DFT results

## Ta5Mn2 [C2/m]
MACE-MPA-0 (machine-learned potential) results
remark: without LO-TO splitting
highest Γ-point phonon frequency: 227 cm⁻¹

## LaRuC2 [P41]
PET-OMAD-S (machine-learned potential) results
remark: without LO-TO splitting
highest Γ-point phonon frequency: 1239 cm⁻¹

## rhombohedral ordered Mg$_{0.75}$Zn$_{0.25}$S$_{0.25}$Te$_{0.75}$ [R3m, #160]
HSE06 results
remark: without LO-TO splitting
highest Γ-point phonon frequency: 297 cm⁻¹

## SrGeH6 [Fm-3m]
SevenNet-0 (machine-learned potential) results
remark: without LO-TO splitting
highest Γ-point phonon frequency: 1852 cm⁻¹